DFT results

Within HSE06, migration of the Co interstitial in theta-aluminium oxide (path: the lowest for long-range travel along one line, charge 0) (remark: not checked against measurements) is found to have a migration energy ΔE_m of 0.03 eV.

Within RPBE on r2SCAN geometries, vacancy-mediated migration of Bi in molybdenum disilicide [I4/mmm] (substituting for Si, as a complex with a vacant Si site) (remark: not checked against measurements; activation energies built on it missed their lab check) is found to have a migration energy in the (001) plane of 0.98 eV, an upper bound on the 3D migration barrier of 1.89 eV and a maximum saddle-point energy of the dopant-moving jumps, with the lowest dopant–vacancy pair as zero of 0.36 eV.